[optB88-vdW on rev-vdW-DF2 geometries] clean Ag(111) single-crystal surface, ordered monolayer of the thiol C7H8S (R-SH → RS* + ½ H2, R = benzyl), 3.97 molecules per nm², 2 per cell (remark: not checked against measurements; without the metal adatoms that real thiolates bind): reaction energy per molecule (from the uncoated surface and the gas, negative if favourable) = -1.25 eV
[r2SCAN+rVV10 on rev-vdW-DF2 geometries] bare Ta(110), ordered monolayer of the carboxylic acid C12H25NO2 (R-COOH → RCOO* + ½ H2, R = 11-aminoundecyl), 5.21 molecules per nm², 2 per cell (remark: not checked against measurements; a carboxylate has bent over, and binds through its carbon too): reaction energy per molecule (from the uncoated surface and the gas, negative if favourable) = -4.44 eV
[BEEF-vdW on rev-vdW-DF2 geometries] bare NiAl(110), ordered monolayer of the sulfonic acid C4H10O3S (R-SO3H → RSO3* + ½ H2, R = butyl), 3.46 molecules per nm², 2 per cell (remark: not checked against measurements): reaction energy per molecule (from the uncoated surface and the gas, negative if favourable) = -1.92 eV, work function of the uncoated surface = 4.91 eV
[rev-vdW-DF2] bare rutile SnO2(110), ordered monolayer of the amine C8H19N (R-NH2 → RNH2*, R = octyl), 4.66 molecules per nm², 2 per cell (remark: not checked against measurements; sensitive to the slab's thickness; not every molecule is bonded to the surface): reaction energy per molecule (from the uncoated surface and the gas, negative if favourable) = -1.87 eV, reaction energy per area (from the uncoated surface and the gas, negative if favourable) = -8.7 eV/nm²
[r2SCAN+rVV10 on rev-vdW-DF2 geometries] clean Ru(0001) single-crystal surface, ordered monolayer of the alcohol C10H5F17O (R-OH → RO* + ½ H2, R = 1H,1H,2H,2H-perfluorodecyl), 2.65 molecules per nm², 1 per cell (remark: not checked against measurements): reaction energy per molecule (from the uncoated surface and the gas, negative if favourable) = -1.74 eV, work function of the uncoated surface = 5.18 eV
[optB88-vdW on rev-vdW-DF2 geometries] bare θ-TaN(0001), ending in Ta, ordered monolayer of the amine C6H7N (R-NH2 → RNH2*, R = phenyl), 4.48 molecules per nm², 2 per cell (remark: not checked against measurements; the uncoated surface has a lower, rebuilt form; a ring has leant over, and binds through its carbons): reaction energy per molecule (from the uncoated surface and the gas, negative if favourable) = -2.14 eV
[rev-vdW-DF2] bare tetragonal SrTiO3(001), TiO2-ended, ordered monolayer of the alcohol C18H38O (R-OH → RO* + H*, R = octadecyl, H* on a surface anion), 3.3 molecules per nm², 1 per cell (remark: not checked against measurements): reaction energy per molecule (from the uncoated surface and the gas, negative if favourable) = -2.89 eV, reaction energy per area (from the uncoated surface and the gas, negative if favourable) = -9.6 eV/nm²
[optB88-vdW on rev-vdW-DF2 geometries] bare MgO(100), ordered monolayer of the phosphonic acid C10H6F17O3P (R-PO(OH)2 → RPO3H* + H*, R = 1H,1H,2H,2H-perfluorodecyl, H* on a surface anion), 3.79 molecules per nm², 2 per cell (remark: not checked against measurements; protons moved, so the layer isn't quite the equation's product; the molecules pull a cation off the surface, and may etch it): reaction energy per molecule (from the uncoated surface and the gas, negative if favourable) = -3.79 eV
[rev-vdW-DF2] clean Mo(110) single-crystal surface, ordered monolayer of the alcohol C4H10O (R-OH → RO* + ½ H2, R = butyl), 3.58 molecules per nm², 1 per cell (remark: not checked against measurements): reaction energy per molecule (from the uncoated surface and the gas, negative if favourable) = -2.02 eV, reaction energy per area (from the uncoated surface and the gas, negative if favourable) = -7.2 eV/nm², work function of the uncoated surface = 4.84 eV
[r2SCAN+rVV10 on rev-vdW-DF2 geometries] unfunctionalized RuAl(110), ordered monolayer of the carboxylic acid C9H18O2 (R-COOH → RCOO* + ½ H2, R = octyl), 3.99 molecules per nm², 1 per cell (remark: not checked against measurements; r2SCAN+rVV10's magnetism here may be an artefact): reaction energy per molecule (from the uncoated surface and the gas, negative if favourable) = -1.97 eV, work function of the uncoated surface = 4.80 eV
[optB88-vdW on rev-vdW-DF2 geometries] clean Ir(111) single-crystal surface, ordered monolayer of the phosphonic acid C6H7O3P (R-PO(OH)2 → RPO3* + H2, R = phenyl), 4.49 molecules per nm², 2 per cell (remark: not checked against measurements; a thicker slab probably binds a little more strongly): reaction energy per molecule (from the uncoated surface and the gas, negative if favourable) = -1.45 eV
[BEEF-vdW on rev-vdW-DF2 geometries] bare Rh(111), ordered monolayer of the thiol C11H22S (R-SH → RS* + ½ H2, R = undec-10-enyl), 4.02 molecules per nm², 1 per cell (remark: not checked against measurements): reaction energy per molecule (from the uncoated surface and the gas, negative if favourable) = -2.19 eV, work function of the uncoated surface = 5.36 eV